Task: estimate the r²SCAN result for Cl on O's site in amorphous InGaZnO4 of low density (4.75 g/cm³) (at an O site originally bonded to Ga at 1.80 Å, Zn at 1.91 Å, Zn at 2.10 Å) (remark: a learned potential made the glass; not checked against measurements; one site in one model).
Answer: reaction energy for filling the oxygen vacancy with ½Cl2 (charge state 0 → +1, Fermi level at the CBM, negative if favorable) -2.48 eV and reaction energy for filling the oxygen vacancy with ½Cl2 (charge state +2 → +1, Fermi level at the CBM, negative if favorable) -4.07 eV